Computed values

* wurtzite InN (P63mc), Ca on In's site: DFT-HSE06 d<sub>NN</sub>(Ca–N) at q = 0 2.29 Å, Ca off-site displacement, q = 0 0.08 Å